Compound; Space group; Case; Theory; Result
CaLaRuNi; Amm2, #38; -; r2SCAN; "mass density 6.027 g cm⁻³; mean nearest-neighbour (NN) spacing 2.662 Å; a-axis length 4.084 Å; lattice parameter b 4.296 Å; unit-cell parameter c 10.64 Å; mean bond length between the Ru site and its 2 nearest neighbours 2.336 Å"
tungsten sulfide selenide; P3̄m1, #164; 4:4 superlattice; r2SCAN+D3(BJ); "mass density 8.502 g cm⁻³; mean nearest-neighbour (NN) spacing 2.467 Å; a-axis length 3.229 Å; unit-cell parameter c 25.51 Å; mean bond length at the Se site for 3-fold coordination 2.516 Å; mean bond length at the S site for 3-fold coordination 2.418 Å"
CsLiAu2F8; Imm2; -; PBEsol; "mass density 5.265 g cm⁻³; mean nearest-neighbour (NN) spacing 1.972 Å; a-axis length 5.362 Å; lattice parameter b 6.359 Å; unit-cell parameter c 12.69 Å; mean bond length between the Li site and its 12 nearest neighbours 3.104 Å"
Sc₄Zn₃AgSn₄; Imm2, #44; -; r2SCAN; "mass density 6.589 g cm⁻³; mean nearest-neighbour (NN) spacing 2.789 Å; a-axis length 4.604 Å; lattice parameter b 13.18 Å; unit-cell parameter c 7.964 Å; mean bond length between the Ag site and its 3 nearest neighbours 2.681 Å"
MgHg₄Te₅; I4̄m2, #119; -; r2SCAN; "mass density 6.918 g cm⁻³; mean nearest-neighbour (NN) spacing 2.831 Å; a-axis length 4.652 Å; unit-cell parameter c 32.50 Å; mean bond length between the Te site and its 4 nearest neighbours 2.837 Å"
K₃Ag₃P₂; R3̄m, #166; -; r2SCAN; "mass density 3.954 g cm⁻³; mean nearest-neighbour (NN) spacing 2.811 Å; a-axis length 5.930 Å; unit-cell parameter c 20.80 Å; mean bond length between the Ag site and its 2 nearest neighbours 2.456 Å"
TaSi₂C₃; I4̄m2, #119; -; r2SCAN; "mass density 6.490 g cm⁻³; mean nearest-neighbour (NN) spacing 1.936 Å; a-axis length 3.175 Å; unit-cell parameter c 13.86 Å; mean bond length between the Ta site and its 4 nearest neighbours 2.072 Å"
Mg₄TeO₇; R3, #146; -; r2SCAN; "mass density 3.817 g cm⁻³; mean nearest-neighbour (NN) spacing 1.751 Å; a-axis length 7.515 Å; unit-cell parameter c 8.987 Å; average distance from O to the nearest atom 1.584 Å; average distance from Te to the nearest atom 2.017 Å"
NiRu₃Co₄; C222, #21; -; r2SCAN; "mass density 10.31 g cm⁻³; mean nearest-neighbour (NN) spacing 2.537 Å; a-axis length 5.115 Å; lattice parameter b 7.344 Å; unit-cell parameter c 5.124 Å; mean bond length between the Ru site and its 12 nearest neighbours 2.574 Å"
CaAuMgSi₂; I4̄m2, #119; -; r2SCAN; "mass density 5.469 g cm⁻³; mean nearest-neighbour (NN) spacing 2.611 Å; a-axis length 4.207 Å; unit-cell parameter c 10.90 Å; mean bond length between the Au site and its 8 nearest neighbours 2.800 Å"
Mg2IrPtCu4; I4/mmm; -; r2SCAN; "mass density 10.67 g cm⁻³; mean nearest-neighbour (NN) spacing 2.657 Å; a-axis length 5.314 Å; unit-cell parameter c 7.603 Å; mean bond length between the Ir site and its 12 nearest neighbours 2.667 Å"
MgGa₂Te₃Se; P1, #1; -; PBEsol; "mass density 4.976 g cm⁻³; mean nearest-neighbour (NN) spacing 2.541 Å; a-axis length 5.999 Å; lattice parameter b 6.078 Å; unit-cell parameter c 7.084 Å; mean bond length at the Te site for 3-fold coordination 2.685 Å"
SnGe₃Se₈; C2, #5; -; PBEsol; "mass density 4.811 g cm⁻³; mean nearest-neighbour (NN) spacing 2.386 Å; a-axis length 8.261 Å; lattice parameter b 9.784 Å; unit-cell parameter c 8.271 Å; conventional unit cell angle β 90.02 °"
LiSeSbS; Pm, #6; -; PBEsol; "mass density 4.514 g cm⁻³; mean nearest-neighbour (NN) spacing 2.550 Å; a-axis length 3.970 Å; lattice parameter b 3.968 Å; unit-cell parameter c 5.598 Å; conventional unit cell angle β 90.49 °"
Cs₂PuBr₃Cl₃; P1, #1; -; PBEsol; "mass density 4.644 g cm⁻³; mean nearest-neighbour (NN) spacing 2.876 Å; a-axis length 6.205 Å; lattice parameter b 7.512 Å; unit-cell parameter c 7.539 Å; average distance from Cl to the nearest atom 2.564 Å"
Ba₂SeTe; P4/mmm, #123; -; HSE06; "mass density 4.969 g cm⁻³; mean nearest-neighbour (NN) spacing 3.425 Å; a-axis length 4.844 Å; unit-cell parameter c 6.854 Å; shortest interatomic distance involving Ba 3.425 Å"